When the (10$\bar{1}$0) surface plane of Nb$_2$SnC MAX phase (P6$_3$/mmc, no. 194) (Sn (out of Nb$_2$Sn) termination above 2 Nb (out of Nb$_2$Sn) and 2 C) is calculated with r²SCAN, the outward relaxation of surface Sn atoms relative to the slab center is -0.03 Å.
We ran r2SCAN with HSE06 band edges on the Li$_\text{i}$ defect in monazite-type SrSeO$_4$ (in equilibrium with the host's decomposition products) (remark: further charges may be stable) and found that its formation energy at the VBM for charge state +1 is -2.82 eV.
When the (N$_\text{Ge}$–Al$_\text{Ge}$) defect complex in Ge is calculated with HSE06 (remark: shallow levels aren't counted), the upper limit of the stable charge-state range is 0 e and the lowest stable charge state is -2 e.
We ran r2SCAN with HSE06 band edges on the N$_\text{O}$ defect in monoclinic Bi$_2$(SeO$_3$)$_2$(SeO$_4$) (C2/c, no. 15) (site (0.21, 0.4, 0.02), multiplicity 8, Wyckoff letter f) and found that its no. of unpaired electrons for defect charge +3 is 0.00, its no. of unpaired electrons for defect charge +2 is 1, its no. of unpaired electrons for defect charge +1 is 0.00 and its no. of unpaired electrons for defect charge -1 is 0.00.
We ran HSE06 on the (11$\bar{2}$0) surface plane of wurtzite MgTe (MgTe termination above MgTe, from the bulk band edges) and found that its ionisation energy is 6.38 eV.
We ran r²SCAN on the (1-10) surface of Gd2Mo4O15 (P-1) (ending in O over Gd and O, from the bulk band edges) and found that its EA is 4.20 eV.
When the (001) surface of SrP7 (P21/c) (ending in P over P, P, P, P and P, from the bulk band edges) is calculated with HSE06, the ionisation energy is 5.77 eV.
We ran HSE06 on Ba on K's site in K2UO4 (I4/mmm) and found that its trap level E$_t$ − E$_v$ (+1/0) is 3.24 eV and its trap depth E$_c$ − E$_t$ (+1/0) is 0.68 eV.
When the (010) surface plane of monoclinic lanthanum zinc rhodium oxide (La$_2$ZnRhO$_6$) (P2$_1$/c, no. 14) (half a plane of O termination above half a plane of O, La, O, ZnRh, O, La, 2 O, 2 O and La) is calculated with r²SCAN, the outward relaxation of surface O atoms relative to the slab center is -0.16 Å.
When the (10$\bar{1}$2) surface plane of 4H-BaSrMn$_2$O$_6$ (half a plane of O termination above Mn, from the bulk band edges) is calculated with r2SCAN+U, the EA is 3.90 eV.
When the (210) surface plane of pyrite-type MgTe$_2$ (half a plane of Te termination above half a plane of Mg, half a plane of Te and Te, from the bulk band edges) is calculated with HSE06, the EA is 3.74 eV.
We ran r2SCAN+rVV10 on the (010) surface plane of monoclinic barium aluminum selenide (BaAl$_4$Se$_7$) (Pc, no. 7) (Se (out of 3 Se) termination above Se) and found that its occupied surface-state energy referenced to the valence band top is 0.49 eV, its empty surface state depth below E$_C$ is 0.17 eV and its mean in-plane tensile surface stress is 0.4 N/m.
We ran HSE06 on the (100) surface of Cu3PSe2S2 (Pmn21) (ending in half a plane of Cu over S, from the bulk band edges) and found that its EA is 4.61 eV.
We ran r2SCAN with HSE06 band edges on the F$_\text{S}$ defect in triclinic bismuth indium sulfide (Bi$_3$In$_4$S$_{10}$) (P$\bar{1}$, no. 2) (lattice site 2i, frac. coords [0.38, 0.46, 0.67]) (remark: further charges may be stable) and found that its trap level E$_t$ − E$_v$ (+1/-1) is 1.47 eV and its trap depth E$_c$ − E$_t$ (+1/-1) is 0.11 eV.
We ran r2SCAN+rVV10 on triclinic gallium selenide (GaSe$_2$) (P1, no. 1) and found that its shortest Ga–Se distance is 2.37 Å and its distance between nearest selenium atoms is 2.40 Å.
When the (101) surface plane of rutile NiF$_2$ (P4$_2$/mnm, no. 136) (F termination above Ni, from the bulk band edges) is calculated with r2SCAN+U, the EA is 3.40 eV.
When the Sr$_\text{Ag}$ defect in triclinic silver zinc gallium sulfide (AgZn$_3$GaS$_5$) (P1, no. 1) (site 1a: 0 0 0) is calculated with HSE06, the trap level E$_t$ − E$_v$ (+1/0) is 2.82 eV, the trap depth E$_c$ − E$_t$ (+1/0) is 0.04 eV, the trap level E$_t$ − E$_v$ (0/-1) is 2.85 eV and the trap depth E$_c$ − E$_t$ (0/-1) is 0.01 eV.
When the (Va$_\text{Al}$–Mg$_\text{Al}$) defect complex in theta-Al$_2$O$_3$ is calculated with PBE0 (remark: Mg_Al–v_Al(+2) can rearrange into a lower defect; the host may rearrange around Mg_Al–v_Al(+2); Mg_Al–v_Al can rearrange into a lower defect; the host may rearrange around v_Al(+1)), the E$_{bind}$ for Mg$_\text{Al}^{+1}$ + Va$_\text{Al}^{+1}$ ⇌ (Mg$_\text{Al}$–Va$_\text{Al}$)$^{+2}$ (positive = bound) is 0.69 eV.
When the Sb$_\text{S}$ defect in triclinic SbPS$_4$ (P$\bar{1}$, no. 2) (lattice site 2i, frac. coords [0.2, 0.87, 0.75]) is calculated with r2SCAN+rVV10 with HSE06 band edges, the trap level E$_t$ − E$_v$ (+1/0) is 1.13 eV, the trap depth E$_c$ − E$_t$ (+1/0) is 1.62 eV, the trap level E$_t$ − E$_v$ (0/-1) is 1.26 eV and the trap depth E$_c$ − E$_t$ (0/-1) is 1.49 eV.
We ran PBE0 on the (Va$_\text{Ga}$–N$_\text{O}$) defect complex in beta-Ga$_2$O$_3$ (remark: N_O–v_Ga can rearrange into a lower defect) and found that its metastable trap level E$_t$ − E$_v$ (-2/-3) is 3.35 eV.
We ran r²SCAN on the (100) surface plane of cubic Mn$_2$Al$_3$ intermetallic (P4$_1$32, no. 213) (half a plane of Al termination above Mn and, on the other side, half a plane of Al termination above Al) and found that its mean surface energy γ is 1.60 J m⁻² and its azimuthally averaged mean surface stress (tensile > 0) is 1.2 N/m.
When a dilute Cu impurity in cubic nickel zinc antimonide (NiZnSb) (F$\bar{4}$3m, no. 216) is calculated with r²SCAN (remark: it replaces Ni), the ΔH$_{sol}$ at saturation is 0.07 eV and the ΔV is 3.6 Å³ per solute atom.
We ran HSE06 on Br$_\text{i}$ diffusion in tetragonal SrTiO$_3$ (singly negative) (remark: r2SCAN's barrier changed by +0.34 eV from the smaller supercell to the larger, so it may not be converged in the cell's size) and found that its energy barrier for three-dimensional migration is 1.85 eV.
We ran r²SCAN on the (111) surface plane of tetragonal RhIn$_2$ intermetallic (P4/mmm, no. 123) (RhIn$_2$ termination above RhIn$_2$) and found that its work function is 4.44 eV.